First-principles data

Crystal, Space group, Functional, Remark, Result
LaB2C2, "P4/mbm, no. 127", r2SCAN + spin-orbit coupling, "The undoped crystal's own electrons and holes change the coefficient by 10 μV/K or more up to 10²¹ per cm³ at 300 K, up to 10²¹ at 600 K and up to 10²¹ at 900 K, and the second set's often at heavier doping and lower temperature too. Those values, of which some even have their sign reversed, hang on the overlap, and on giving electrons and holes the same relaxation time. r2SCAN can close a real gap", undoped Seebeck coefficient with scattering by density of states (300 K) 2 μV/K; undoped Seebeck coefficient with scattering by density of states (600 K) 3 μV/K; undoped Seebeck coefficient with scattering by density of states (900 K) 3 μV/K
MgCaBaSbP, "Cmc21, no. 36", r2SCAN + spin-orbit coupling, "The undoped crystal's own electrons and holes change the coefficient by 10 μV/K or more up to 10¹⁸ per cm³ at 900 K, and the second set's often at heavier doping and lower temperature too. Those values hang on the gap, and on giving electrons and holes the same relaxation time. r2SCAN usually makes a gap too narrow. HSE06 gives these bands a gap of 1.19 eV", undoped Seebeck coefficient with scattering by density of states (600 K) -619 μV/K; undoped Seebeck coefficient with scattering by density of states (900 K) -432 μV/K
La3TiAs5 (lanthanum titanium arsenide), "P63/mcm, no. 193", r2SCAN + spin-orbit coupling, "The undoped crystal's own electrons and holes change the coefficient by 10 μV/K or more up to 10²¹ per cm³ at 300 K, up to 10²¹ at 600 K and up to 10²¹ at 900 K, and the second set's often at heavier doping and lower temperature too. Those values hang on the overlap, and on giving electrons and holes the same relaxation time. r2SCAN can close a real gap. HSE06 gives these bands no gap", undoped Seebeck coefficient with scattering by density of states (300 K) 5 μV/K; undoped Seebeck coefficient with scattering by density of states (600 K) 26 μV/K; undoped Seebeck coefficient with scattering by density of states (900 K) 34 μV/K
Ca3W2N6 (calcium tungsten nitride), "I4/mmm, no. 139", r2SCAN + spin-orbit coupling, "The undoped crystal's own electrons and holes change the coefficient by 10 μV/K or more up to 10²¹ per cm³ at 300 K, up to 10²¹ at 600 K and up to 10²¹ at 900 K, and the second set's often at heavier doping and lower temperature too. Those values hang on the overlap, and on giving electrons and holes the same relaxation time. r2SCAN can close a real gap. HSE06 gives these bands no gap", undoped Seebeck coefficient with scattering by density of states (300 K) -26 μV/K; undoped Seebeck coefficient with scattering by density of states (600 K) -28 μV/K; undoped Seebeck coefficient with scattering by density of states (900 K) -27 μV/K
ZnAl2B28 (zinc aluminum boride), "P1, no. 1", r2SCAN + spin-orbit coupling, "The undoped crystal's own electrons and holes change the coefficient by 10 μV/K or more up to 10¹⁹ per cm³ at 900 K, and the second set's often at heavier doping and lower temperature too. Those values hang on the gap, and on giving electrons and holes the same relaxation time. r2SCAN usually makes a gap too narrow. HSE06 gives these bands a gap of 1.27 eV", undoped Seebeck coefficient with scattering by density of states (600 K) -110 μV/K; undoped Seebeck coefficient with scattering by density of states (900 K) -96 μV/K
Cu2CdGeS4, I-42m, HSE06 + spin-orbit coupling, -, undoped Seebeck coefficient with scattering by density of states (900 K) -878 μV/K
PdV2O6 (palladium vanadium oxide), "C2/c, no. 15", HSE06 + spin-orbit coupling, -, undoped Seebeck coefficient with scattering by density of states (900 K) 332 μV/K
Ba3AlP3 (barium aluminum phosphide), "Cmce, no. 64", r2SCAN + spin-orbit coupling, "The undoped crystal's own electrons and holes change the coefficient by 10 μV/K or more up to 10¹⁸ per cm³ at 900 K, and the second set's often at heavier doping and lower temperature too. Those values hang on the gap, and on giving electrons and holes the same relaxation time. r2SCAN usually makes a gap too narrow. HSE06 gives these bands a gap of 1.31 eV", undoped Seebeck coefficient with scattering by density of states (600 K) -654 μV/K; undoped Seebeck coefficient with scattering by density of states (900 K) -473 μV/K
CaBi4O9 (calcium bismuth oxide), "P2/c, no. 13", r2SCAN + spin-orbit coupling, "The undoped crystal's own electrons and holes change the coefficient by 10 μV/K or more up to 10¹⁸ per cm³ at 900 K, and the second set's often at heavier doping and lower temperature too. Those values hang on the gap, and on giving electrons and holes the same relaxation time. r2SCAN usually makes a gap too narrow. HSE06 gives these bands a gap of 2.13 eV", undoped Seebeck coefficient with scattering by density of states (900 K) -625 μV/K
NbSeCl3, "P2/c, no. 13", r2SCAN + spin-orbit coupling, "The undoped crystal's own electrons and holes change the coefficient by 10 μV/K or more up to 10¹⁹ per cm³ at 900 K, and the second set's often at heavier doping and lower temperature too. Those values hang on the gap, and on giving electrons and holes the same relaxation time. r2SCAN usually makes a gap too narrow. HSE06 gives these bands a gap of 1.81 eV", undoped Seebeck coefficient with scattering by density of states (600 K) -32 μV/K; undoped Seebeck coefficient with scattering by density of states (900 K) -49 μV/K
Ca3SnTe4, P4/mmm, r2SCAN + spin-orbit coupling, "The undoped crystal's own electrons and holes change the coefficient by 10 μV/K or more up to 10¹⁸ per cm³ at 900 K, and the second set's often at heavier doping and lower temperature too. Those values hang on the gap, and on giving electrons and holes the same relaxation time. r2SCAN usually makes a gap too narrow. HSE06 gives these bands a gap of 0.86 eV", undoped Seebeck coefficient with scattering by density of states (600 K) 198 μV/K; undoped Seebeck coefficient with scattering by density of states (900 K) 179 μV/K
Ag5SbS4, Cmc21, r2SCAN + spin-orbit coupling, "The undoped crystal's own electrons and holes change the coefficient by 10 μV/K or more up to 10¹⁸ per cm³ at 900 K, and the second set's often at heavier doping and lower temperature too. Those values hang on the gap, and on giving electrons and holes the same relaxation time. r2SCAN usually makes a gap too narrow. HSE06 gives these bands a gap of 1.54 eV", undoped Seebeck coefficient with scattering by density of states (600 K) -809 μV/K; undoped Seebeck coefficient with scattering by density of states (900 K) -535 μV/K
monoclinic GeAs, "C2/m, no. 12", HSE06 + spin-orbit coupling, -, undoped Seebeck coefficient with scattering by density of states (600 K) -569 μV/K; undoped Seebeck coefficient with scattering by density of states (900 K) -196 μV/K
Cd4ZnSe5 (cadmium zinc selenide), "R3m, no. 160", r2SCAN + spin-orbit coupling, "The undoped crystal's own electrons and holes change the coefficient by 10 μV/K or more up to 10¹⁸ per cm³ at 900 K, and the second set's often at heavier doping and lower temperature too. Those values hang on the gap, and on giving electrons and holes the same relaxation time. r2SCAN usually makes a gap too narrow. HSE06 gives these bands a gap of 1.45 eV", undoped Seebeck coefficient with scattering by density of states (600 K) -829 μV/K; undoped Seebeck coefficient with scattering by density of states (900 K) -548 μV/K
W2Se3S, "P-6m2, no. 187", r2SCAN + spin-orbit coupling, "The undoped crystal's own electrons and holes change the coefficient by 10 μV/K or more up to 10¹⁸ per cm³ at 600 K and up to 10¹⁹ at 900 K, and the second set's often at heavier doping and lower temperature too. Those values, of which some even have their sign reversed, hang on the gap, and on giving electrons and holes the same relaxation time. r2SCAN usually makes a gap too narrow. HSE06 gives these bands a gap of 0.77 eV", undoped Seebeck coefficient with scattering by density of states (300 K) -613 μV/K; undoped Seebeck coefficient with scattering by density of states (600 K) -392 μV/K; undoped Seebeck coefficient with scattering by density of states (900 K) -290 μV/K
InGa3Sb4 (indium gallium antimonide), "P-43m, no. 215", r2SCAN + spin-orbit coupling, "The undoped crystal's own electrons and holes change the coefficient by 10 μV/K or more up to 10¹⁹ per cm³ at 300 K, up to 10¹⁹ at 600 K and up to 10¹⁹ at 900 K, and the second set's often at heavier doping and lower temperature too. Those values, of which some even have their sign reversed, hang on the gap, and on giving electrons and holes the same relaxation time. r2SCAN can close a real gap", undoped Seebeck coefficient with scattering by density of states (300 K) -17 μV/K; undoped Seebeck coefficient with scattering by density of states (600 K) 1 μV/K; undoped Seebeck coefficient with scattering by density of states (900 K) -2 μV/K
GeSi3, "P-4m2, no. 115", r2SCAN + spin-orbit coupling, "The undoped crystal's own electrons and holes change the coefficient by 10 μV/K or more up to 10¹⁸ per cm³ at 600 K and up to 10¹⁹ at 900 K, and the second set's often at heavier doping and lower temperature too. Those values hang on the gap, and on giving electrons and holes the same relaxation time. r2SCAN usually makes a gap too narrow. HSE06 gives these bands a gap of 0.89 eV", undoped Seebeck coefficient with scattering by density of states (300 K) -272 μV/K; undoped Seebeck coefficient with scattering by density of states (600 K) -148 μV/K; undoped Seebeck coefficient with scattering by density of states (900 K) -67 μV/K
marcasite-type RuAs2, -, HSE06 + spin-orbit coupling, -, undoped Seebeck coefficient with scattering by density of states (600 K) 281 μV/K; undoped Seebeck coefficient with scattering by density of states (900 K) 21 μV/K
Ti2Ni2AlSb (titanium nickel aluminum antimonide), "I-42d, no. 122", r2SCAN + spin-orbit coupling, "The undoped crystal's own electrons and holes change the coefficient by 10 μV/K or more up to 10¹⁹ per cm³ at 600 K and up to 10²⁰ at 900 K, and the second set's often at heavier doping and lower temperature too. Those values, of which some even have their sign reversed, hang on the gap, and on giving electrons and holes the same relaxation time. HSE06 gives these bands a gap of 0.79 eV", undoped Seebeck coefficient with scattering by density of states (600 K) -576 μV/K; undoped Seebeck coefficient with scattering by density of states (900 K) -403 μV/K
SnTe2S6, "C2/m, no. 12", r2SCAN + spin-orbit coupling, "The undoped crystal's own electrons and holes change the coefficient by 10 μV/K or more up to 10¹⁸ per cm³ at 600 K and up to 10¹⁹ at 900 K, and the second set's often at heavier doping and lower temperature too. Those values hang on the gap, and on giving electrons and holes the same relaxation time. r2SCAN usually makes a gap too narrow. HSE06 gives these bands a gap of 1.13 eV", undoped Seebeck coefficient with scattering by density of states (600 K) -662 μV/K; undoped Seebeck coefficient with scattering by density of states (900 K) -427 μV/K
hexagonal diamond Si, P63/mmc, r2SCAN + spin-orbit coupling, "The undoped crystal's own electrons and holes change the coefficient by 10 μV/K or more up to 10¹⁸ per cm³ at 600 K and up to 10¹⁹ at 900 K, and the second set's often at heavier doping and lower temperature too. Those values, of which some even have their sign reversed, hang on the gap, and on giving electrons and holes the same relaxation time. r2SCAN usually makes a gap too narrow. HSE06 gives these bands a gap of 0.95 eV", undoped Seebeck coefficient with scattering by density of states (300 K) 311 μV/K; undoped Seebeck coefficient with scattering by density of states (600 K) 130 μV/K; undoped Seebeck coefficient with scattering by density of states (900 K) 104 μV/K
InTe (indium telluride), "R3m, no. 160", r2SCAN + spin-orbit coupling, "The undoped crystal's own electrons and holes change the coefficient by 10 μV/K or more up to 10¹⁸ per cm³ at 900 K, and the second set's often at heavier doping and lower temperature too. Those values hang on the gap, and on giving electrons and holes the same relaxation time. r2SCAN usually makes a gap too narrow. HSE06 gives these bands a gap of 0.90 eV", undoped Seebeck coefficient with scattering by density of states (600 K) 290 μV/K; undoped Seebeck coefficient with scattering by density of states (900 K) 182 μV/K
KPd2O3 (potassium palladium oxide), "R-3m, no. 166", r2SCAN + spin-orbit coupling, "The undoped crystal's own electrons and holes change the coefficient by 10 μV/K or more up to 10¹⁹ per cm³ at 600 K and up to 10²⁰ at 900 K, and the second set's often at heavier doping and lower temperature too. Those values hang on the gap, and on giving electrons and holes the same relaxation time. r2SCAN usually makes a gap too narrow. HSE06 gives these bands a gap of 1.71 eV", undoped Seebeck coefficient with scattering by density of states (300 K) 844 μV/K; undoped Seebeck coefficient with scattering by density of states (600 K) 405 μV/K; undoped Seebeck coefficient with scattering by density of states (900 K) 276 μV/K
CaAuScSe3 (calcium gold scandium selenide), "P21/m, no. 11", r2SCAN + spin-orbit coupling, "The undoped crystal's own electrons and holes change the coefficient by 10 μV/K or more up to 10¹⁹ per cm³ at 300 K, up to 10²⁰ at 600 K and up to 10²⁰ at 900 K, and the second set's often at heavier doping and lower temperature too. Those values hang on the gap, and on giving electrons and holes the same relaxation time. r2SCAN usually makes a gap too narrow. HSE06 gives these bands a gap of 0.18 eV", undoped Seebeck coefficient with scattering by density of states (300 K) 50 μV/K; undoped Seebeck coefficient with scattering by density of states (600 K) 19 μV/K; undoped Seebeck coefficient with scattering by density of states (900 K) 0 μV/K
Pd2Sb (palladium antimonide), "Cmc21, no. 36", r2SCAN + spin-orbit coupling, "The undoped crystal's own electrons and holes change the coefficient by 10 μV/K or more up to 10²¹ per cm³ at 300 K, up to 10²¹ at 600 K and up to 10²¹ at 900 K, and the second set's often at heavier doping and lower temperature too. Those values, of which some even have their sign reversed, hang on the overlap, and on giving electrons and holes the same relaxation time. HSE06 gives these bands no gap", undoped Seebeck coefficient with scattering by density of states (300 K) -4 μV/K; undoped Seebeck coefficient with scattering by density of states (600 K) -11 μV/K; undoped Seebeck coefficient with scattering by density of states (900 K) -15 μV/K
TiRuSi, Pnma, r2SCAN + spin-orbit coupling, "The undoped crystal's own electrons and holes change the coefficient by 10 μV/K or more up to 10²¹ per cm³ at 300 K, up to 10²¹ at 600 K and up to 10²¹ at 900 K, and the second set's often at heavier doping and lower temperature too. Those values, of which some even have their sign reversed, hang on the overlap, and on giving electrons and holes the same relaxation time. HSE06 gives these bands no gap", undoped Seebeck coefficient with scattering by density of states (300 K) 6 μV/K; undoped Seebeck coefficient with scattering by density of states (600 K) 12 μV/K; undoped Seebeck coefficient with scattering by density of states (900 K) 7 μV/K
PrSF, "P4/nmm, no. 129", r2SCAN + spin-orbit coupling, -, undoped Seebeck coefficient with scattering by density of states (900 K) -898 μV/K
stannite-type CdCu2SiTe4, -, r2SCAN + spin-orbit coupling, "The undoped crystal's own electrons and holes change the coefficient by 10 μV/K or more up to 10¹⁸ per cm³ at 600 K and up to 10¹⁹ at 900 K, and the second set's often at heavier doping and lower temperature too. Those values hang on the gap, and on giving electrons and holes the same relaxation time. r2SCAN usually makes a gap too narrow. HSE06 gives these bands a gap of 1.10 eV", undoped Seebeck coefficient with scattering by density of states (300 K) -593 μV/K; undoped Seebeck coefficient with scattering by density of states (600 K) -350 μV/K; undoped Seebeck coefficient with scattering by density of states (900 K) -251 μV/K
ZnNdAsO, "P4/nmm, no. 129", DFT-HSE06, -, undoped Seebeck coefficient with scattering by density of states (900 K) -758 μV/K
HfBa2Te2S2, "I4/mmm, no. 139", r2SCAN + spin-orbit coupling, "The undoped crystal's own electrons and holes change the coefficient by 10 μV/K or more up to 10¹⁸ per cm³ at 300 K, up to 10¹⁹ at 600 K and up to 10²⁰ at 900 K, and the second set's often at heavier doping and lower temperature too. Those values, of which some even have their sign reversed, hang on the gap, and on giving electrons and holes the same relaxation time. r2SCAN usually makes a gap too narrow. HSE06 gives these bands a gap of 0.56 eV", undoped Seebeck coefficient with scattering by density of states (300 K) 139 μV/K; undoped Seebeck coefficient with scattering by density of states (600 K) -60 μV/K; undoped Seebeck coefficient with scattering by density of states (900 K) -124 μV/K
InTeSe3, "P21/m, no. 11", HSE06 + spin-orbit coupling, -, undoped Seebeck coefficient with scattering by density of states (300 K) -5 μV/K; undoped Seebeck coefficient with scattering by density of states (600 K) -11 μV/K; undoped Seebeck coefficient with scattering by density of states (900 K) -17 μV/K
CsAu3Se2 (cesium gold selenide), "P-3m1, no. 164", r2SCAN + spin-orbit coupling, -, undoped Seebeck coefficient with scattering by density of states (900 K) 42 μV/K